r2SCAN gives the bcc Mo Σ13 (431)[-111] symmetric tilt grain boundary containing Ta (substitutional at a Mo site 3.5 Å from the GB plane, one solute per 1.01 nm²) (remark: this method missed its lab check) a segregation energy ΔE_seg from a bulk Mo substitutional site (negative if bound) of 0.07 eV.
r2SCAN gives Al segregant at the N-terminated Mo(110)/TiN(111) coincidence interface (A = 0.98 nm² per solute, coincidence lattice of 14:13 surface meshes, azimuthal rotation 0.8°, TiN strained by 0.2% and -2.7%) (remark: not checked against measurements; an idealized interface, with no sites tried inside the TiN) a minimum segregation energy over all sites, relative to a substitutional site in bulk Mo (negative if bound) of -0.14 eV.
r2SCAN gives Mn at the coincidence interface of Mo(110) with bcc Ta(110) (one solute atom per 0.63 nm², matched at 9:8 surface cells, rotated by 19.5°, Ta strained by 1.1% and 1.1%) (remark: not checked against measurements; an idealized interface, with no sites tried inside the Ta; an atom of the conductor has entered the other material) a minimum segregation energy over all sites, relative to a substitutional site in bulk Mo (negative if bound) of -0.21 eV.
RPBE gives fluorine at the coincidence-lattice interface of molybdenum (110) with the oxygen-terminated (0001) face of α-quartz SiO2 (A = 1.19 nm² per solute, coincidence lattice of 17:6 surface meshes, azimuthal rotation 4.7°, SiO2 strained by -0.9% and -4.3%) (remark: not checked against measurements; an idealized interface, with no sites tried inside the SiO2; the partner has distorted) a minimum segregation energy over all sites, relative to a substitutional site in bulk Mo (negative if bound) of -4.26 eV.